Calculated properties

amorphous TiO2 with 4.1 OH/nm², reaction O-H* + Hf(NMe2)4 → O-Hf(NMe2)3* + HNMe2 (Hf(NMe2)4 = tetrakis(dimethylamido)hafnium) at a full inhibitor layer of 3-hexyne (bound by hexyne + H* → C6H11*; 2.7 per nm²), 1.46 nm² cell, gas at 10 Pa by transition-state theory on rev-vdW-DF2//r2SCAN+rVV10 (remark: not checked against measurements; an unconfirmed saddle; one patch of a glass that a learned potential made; with estimated vibrations) → log10 of net reaction events per site per second at 150 °C, disregarding competing reactions -13.8, log10 of net reaction events per site per second at 250 °C, disregarding competing reactions -12.4, log10 of net reaction events per site per second at 350 °C, disregarding competing reactions -11.5